- wurtzite AlN (P63mc), Sb on N's site, charge +1, spin 1/2, about C3v symmetry, nucleus: Al with 4 N at 1.87 to 2.12 Å, 1 Sb at 2.55 Å and 3 Al at 2.61 Å, 2.55 Å from the atom with the most spin: DD-PBE0 on HSE06 geometries ²⁷Al nuclear quadrupole coupling constant (NQCC) 13.3 MHz, spin density integrated over the atom's Voronoi cell 0.089 electrons
- alpha-Al2O3, carbon-magnesium pair (CAl–MgAl), charge -1, spin 1/2, about C1 symmetry, nucleus: Al with 6 O at 1.76 to 2.08 Å, 2.9 Å from the atom with the most spin: r²SCAN on HSE06 geometries ²⁷Al nuclear quadrupole coupling constant (NQCC) -7.43 MHz, spin density integrated over the atom's Voronoi cell 0.005 electrons